Crystal; Case; Theory; Remark; Smallest bonded Zr–N distance [Å]; Longest Zr–N bond length [Å]; Smallest bonded Zr–C distance [Å]; Longest Zr–C bond length [Å]; Length of the shortest bond from zirconium to surface oxygen [Å]; Maximum Zr–O bond distance to the substrate [Å]
hydroxyl-covered m-HfO2(-111) with terminal OH at 2.3/nm², bridging OH at 2.3/nm² and H2O at 2.3/nm²; "Zr atom (in C9H17N2Zr; bonded to 2 N and 5 C, and to 2 O of the surface) of the adsorbed product of the step O-H* + ZrCp(NMe2)3 → O-Zr(C5H5)(NMe2)2* + HNMe2, surface coverage 0.76 nm⁻²"; r2SCAN+rVV10; the product may have lower forms; 2.08; 2.10; 2.52; 2.57; 2.17; 2.29